First-principles data

DFT (LDA) predicts that TiO2:Zn,Sb (rutile, 4 Zn_Ti + 8 Sb_Ti in 12 f.u.) (minimum-energy arrangement found, unstressed, SG P42/mnm, parent rutile axes a ≤ b, single domain, T = 0 K, fixed strain) (remark: the same calculation in r2SCAN+rVV10 missed its lab check; undoped rutile TiO2 comes out much too soft) has a mean zero-frequency dielectric permittivity ε(0) of 12.5, a static relative permittivity along the a axis of 13.6, a static dielectric constant along b of 13.6 and a zero-frequency relative permittivity for E ∥ c of 10.5.
r²SCAN+rVV10 gives polar orthorhombic (Pca21) HfO2 with Ba on 6.25% of the cation sites and Ta on 12.5% of the cation sites (σ = 0, single SQS configuration, Hf26Ta4Ba2O64) a mean static dielectric constant at fixed strain of 23.8, an εaa(0) at fixed strain, a being the long axis of 21.5, an ε22^S (static) of 26.0 and a static relative permittivity εr along the polar c-axis at constant strain of 23.9.
DFT (LDA) predicts that tetragonal (P42/nmc) ZrO2:Eu with Eu at a cation-site fraction of 12.5% and compensating V_O at an O-site fraction of 3.12% (σ = 0, single SQS configuration, Zr28Eu4O62) (remark: the same calculation in r2SCAN+rVV10 missed its lab check; the cell is held, and may deform if free) has a mean static dielectric constant at fixed strain of 35.6, a lowest principal static dielectric constant at constant strain of 27.6, an intermediate principal clamped static permittivity ε^S of 37.0 and a largest eigenvalue of the static dielectric tensor at fixed strain of 42.2.
DFT-PBEsol gives HfO2 (polar orthorhombic Pca2₁) doped with Sc on 12.5% of the cation sublattice and charge-balanced by vacancies on 3.12% of O sites ((001) epitaxial film, 0% biaxial strain, alloy modeled by one Hf28Sc4O62 SQS) (remark: not checked against measurements) a mean static dielectric constant at fixed strain of 22.7, an out-of-plane static dielectric constant at fixed strain of 24.8, a ⟨ε∞⟩ of 5.07, an εaa(0) at fixed strain, a being the long axis of 20.3, an ε22^S (static) of 23.1 and a static relative permittivity εr along the polar c-axis at constant strain of 24.8.
DFT (LDA) gives HfO2 in the monoclinic P21/c phase, La substituting on 12.5% of cation sites and F on 6.25% of anion sites (σ = 0, single SQS configuration, Hf28La4O60F4) a mean static dielectric constant at fixed strain of 18.4, a lowest principal static dielectric constant at constant strain of 16.4, an intermediate principal clamped static permittivity ε^S of 18.2 and a largest eigenvalue of the static dielectric tensor at fixed strain of 20.6.
DFT-HSE06 predicts that Al,H-codoped t-Hf0.5Zr0.5O2 (P42/nmc) with 3.12% Al on the cation sublattice and 1.56% H on the anion sublattice (σ = 0, single SQS configuration, Zr16Hf15AlO63H) (remark: the same calculation in r2SCAN+rVV10 missed its lab check; the tetragonal cell is distorted, and is tetragonal only on average; the cell is held, and may deform if free; functionals disagree widely) has a mean static dielectric constant at fixed strain of 30.0, a lowest principal static dielectric constant at constant strain of 18.1, an intermediate principal clamped static permittivity ε^S of 35.1 and a largest eigenvalue of the static dielectric tensor at fixed strain of 36.8.
DFT (LDA) gives rutile TiO2 with 1 Ga for Ti and 1 Sb for Ti in 16 formula units (lowest arrangement found, stress-free, space group Fmm2, the ideal rutile cell's axes a ≤ b, single domain at 0 K and fixed strain) (remark: the same calculation in r2SCAN+rVV10 missed its lab check; functionals disagree over twofold along one direction; the cell is polar, so this may be a frozen ferroelectric's response; undoped rutile TiO2 comes out much too soft) a mean zero-frequency dielectric permittivity ε(0) of 206, a static relative permittivity along the a axis of 177, a static dielectric constant along b of 177 and a zero-frequency relative permittivity for E ∥ c of 266.
DFT (LDA) predicts that C-doped monoclinic ZrO2 (P21/c) with C on 1.56% of anion sites and charge-compensating vacancies on 1.56% of O sites (σ = 0, Zr32CO62 supercell) has a mean static dielectric constant at fixed strain of 19.4, a lowest principal static dielectric constant at constant strain of 16.5, an intermediate principal clamped static permittivity ε^S of 20.3 and a largest eigenvalue of the static dielectric tensor at fixed strain of 21.5.
r²SCAN+rVV10 with PBEsol's Born charges and ε∞ gives zinc- and tantalum-doped TiO2 anatase (1 Zn and 2 Ta in place of titanium in 16 formula units) (most stable of the configurations tested, unstressed P-4m2 structure, axes as in ideal anatase with a ≤ b, single-domain constant-strain values at 0 K) (remark: this method missed its lab check) a mean zero-frequency dielectric permittivity ε(0) of 45.5, a static relative permittivity along the a axis of 56.0, a static dielectric constant along b of 56.0 and a zero-frequency relative permittivity for E ∥ c of 24.5.
DFT-r2SCAN gives tetragonal P42/nmc HfO2 with Sc and V substituting 9.38% and 9.38% of the cations, respectively (σ = 0, single SQS configuration, Hf26Sc3V3O64) (remark: the same calculation in r2SCAN+rVV10 missed its lab check; the tetragonal cell is distorted, and is tetragonal only on average; the cell is held, and may deform if free; linear only in small fields) a mean static dielectric constant at fixed strain of 48.0, a lowest principal static dielectric constant at constant strain of 20.5, an intermediate principal clamped static permittivity ε^S of 47.7 and a largest eigenvalue of the static dielectric tensor at fixed strain of 76.0.
DFT-PBEsol predicts that perovskite-phase SrZrO3 with 1 magnesium and 1 tungsten co-substituted for zirconium in every 8 formula units (lowest-energy ordering found, zero-stress cell, space group P-1, pseudocubic lattice parameters a ≤ b ≤ c, single domain at 0 K under fixed strain) (remark: the same calculation in r2SCAN+rVV10 missed its lab check; its force constants are noisier than usual) has a mean zero-frequency dielectric permittivity ε(0) of 46.7, a static relative permittivity along the a axis of 50.7, a static dielectric constant along b of 51.6 and a zero-frequency relative permittivity for E ∥ c of 37.8.
DFT-PBEsol predicts that monoclinic (P21/c) HfO2 with Ba on 6.25% of the cation sites and compensating vacancies on 3.12% of the O sites (clamped to the polar phase's (001) plane at -2% biaxial strain, in its own lowest orientation, one quasi-random Hf30Ba2O62 cell) (remark: not checked against measurements; the monoclinic phase is strongly distorted) has a mean static dielectric constant at fixed strain of 20.5, a clamped static out-of-plane κ for the long axis along the film normal and the 2-fold axis in the film plane of 18.0, a ⟨ε∞⟩ of 4.92, a lowest principal static dielectric constant at constant strain of 16.7, an intermediate principal clamped static permittivity ε^S of 18.6 and a largest eigenvalue of the static dielectric tensor at fixed strain of 26.1.
r²SCAN+rVV10 with PBEsol's Born charges and ε∞ gives a TiO2/SiO2 superlattice (anatase structure, (001) orientation) (alternating 2 and 1 cation layers, stress-free, SG C2/c, undistorted anatase axes (a ≤ b), single-domain, T = 0 K, clamped lattice) (remark: this method missed its lab check) a mean zero-frequency dielectric permittivity ε(0) of 17.0, a static k value (out of plane) of 13.0, a static relative permittivity along the a axis of 18.9, a static dielectric constant along b of 18.9 and a zero-frequency relative permittivity for E ∥ c of 13.1.
DFT-r2SCAN predicts that monoclinic P21/c ZrO2 with 6.25% cation-site Nd doping and 1.56% of O sites vacant for charge compensation (on a (001) polar-phase template at 0% epitaxial strain, in its own energetically favored orientation, one Zr30Nd2O63 quasirandom configuration) (remark: not checked against measurements) has a mean static dielectric constant at fixed strain of 20.6, a clamped static out-of-plane κ for the long axis along the film normal and the 2-fold axis in the film plane of 17.4, a ⟨ε∞⟩ of 4.83, a lowest principal static dielectric constant at constant strain of 17.1, an intermediate principal clamped static permittivity ε^S of 22.2 and a largest eigenvalue of the static dielectric tensor at fixed strain of 22.6.
DFT-PBEsol predicts that polar orthorhombic (Pca21) ZrO2 with V on 6.25% of the cation sites and N on 3.12% of the anion sites (stress-free, one quasi-random Zr30V2O62N2 cell) has a mean static dielectric constant at fixed strain of 28.5, an εaa(0) at fixed strain, a being the long axis of 23.9, an ε22^S (static) of 30.6 and a static relative permittivity εr along the polar c-axis at constant strain of 30.9.
DFT-PBEsol gives perovskite BaZrO3 with 1 W for Zr and 1 Ba vacancy in 8 formula units (lowest arrangement found, stress-free, space group R3m, pseudocubic axes a ≤ b ≤ c, single domain at 0 K and fixed strain) (remark: the same calculation in r2SCAN+rVV10 missed its lab check) a mean zero-frequency dielectric permittivity ε(0) of 49.5, a static relative permittivity along the a axis of 49.5, a static dielectric constant along b of 49.5 and a zero-frequency relative permittivity for E ∥ c of 49.5.
DFT-PBEsol predicts that monoclinic (P21/c) ZrO2 with Al on 6.25% of the cation sites and compensating vacancies on 1.56% of the O sites, with the dopants filling adjacent cation planes in turn, normal to the polar phase's c axis (stress-free, Zr30Al2O63 cell) has a mean static dielectric constant at fixed strain of 20.5, a lowest principal static dielectric constant at constant strain of 17.3, an intermediate principal clamped static permittivity ε^S of 21.0 and a largest eigenvalue of the static dielectric tensor at fixed strain of 23.1.
DFT-HSE06 predicts that 3.12 cat.% Sr-doped tetragonal HfO2 (P42/nmc) with 1.56% compensating plus 1.56% uncompensated vacancies on the O sites (σ = 0, single SQS configuration, Hf31SrO62) (remark: the same calculation in r2SCAN+rVV10 missed its lab check; the tetragonal cell is distorted, and is tetragonal only on average) has a mean static dielectric constant at fixed strain of 28.1, a lowest principal static dielectric constant at constant strain of 21.3, an intermediate principal clamped static permittivity ε^S of 30.5 and a largest eigenvalue of the static dielectric tensor at fixed strain of 32.5.
DFT (LDA) gives perovskite BaTiO3 with 2 Y for Ba and 2 Al for Ti in 8 formula units (one quasi-random cell, stress-free, space group Cm, pseudocubic axes a ≤ b ≤ c, single domain at 0 K and fixed strain) (remark: the same calculation in r2SCAN+rVV10 missed its lab check; the cell is polar, so this may be a frozen ferroelectric's response) a mean zero-frequency dielectric permittivity ε(0) of 78.4, a static relative permittivity along the a axis of 96.4, a static dielectric constant along b of 96.4 and a zero-frequency relative permittivity for E ∥ c of 42.5.
DFT-r2SCAN gives m-phase Hf0.5Zr0.5O2 (P21/c) containing aluminum at 6.25% and phosphorus at 6.25% of all cations (σ = 0, single SQS configuration, Hf14Zr14Al2P2O64) (remark: a more distorted form of the stress-free monoclinic phase is lower) a mean static dielectric constant at fixed strain of 17.9, a lowest principal static dielectric constant at constant strain of 15.4, an intermediate principal clamped static permittivity ε^S of 17.8 and a largest eigenvalue of the static dielectric tensor at fixed strain of 20.6.
r²SCAN+rVV10 with PBEsol's Born charges and ε∞ gives perovskite BaZrO3 with 2 substitutional Na_Ba and 1 V_O in 8 formula units (lowest-energy configuration found, zero stress, Pmm2, pseudocubic axes a ≤ b ≤ c, single domain at 0 K, clamped strain) (remark: this method missed its lab check; the cell is polar, so this may be a frozen ferroelectric's response; its force constants are noisier than usual) a mean zero-frequency dielectric permittivity ε(0) of 35.7, a static relative permittivity along the a axis of 32.6, a static dielectric constant along b of 37.1 and a zero-frequency relative permittivity for E ∥ c of 37.5.
DFT-r2SCAN gives tetragonal ZrO2 (P42/nmc) in which aluminum takes 12.5% of the metal sites by successively filling neighboring metal planes normal to the polar phase's c axis and is compensated by vacancies at 3.12% of the oxygen positions (σ = 0, Zr28Al4O62 supercell) (remark: the same calculation in r2SCAN+rVV10 missed its lab check; the tetragonal cell is distorted, and is tetragonal only on average; the cell is held, and may deform if free; functionals disagree widely) a mean static dielectric constant at fixed strain of 33.2, a lowest principal static dielectric constant at constant strain of 18.4, an intermediate principal clamped static permittivity ε^S of 32.9 and a largest eigenvalue of the static dielectric tensor at fixed strain of 48.4.
DFT-r2SCAN predicts that m-phase Hf0.5Zr0.5O2 (P21/c) containing yttrium at 12.5% and molybdenum at 6.25% of all cations (σ = 0, single SQS configuration, Hf13Zr13Y4Mo2O64) has a mean static dielectric constant at fixed strain of 20.6, a lowest principal static dielectric constant at constant strain of 16.2, an intermediate principal clamped static permittivity ε^S of 21.8 and a largest eigenvalue of the static dielectric tensor at fixed strain of 23.9.
DFT (LDA) gives anatase-phase TiO2 with 1 Ti replaced by B and 1 O replaced by F in a cell of 16 formula units (lowest-energy configuration found, relaxed to zero stress, space group P1, parent anatase axes with a ≤ b, single domain at 0 K and constant strain) (remark: the same calculation in r2SCAN+rVV10 missed its lab check; the cell is polar, so this may be a frozen ferroelectric's response) a mean zero-frequency dielectric permittivity ε(0) of 39.4, a static relative permittivity along the a axis of 48.7, a static dielectric constant along b of 44.0 and a zero-frequency relative permittivity for E ∥ c of 25.4.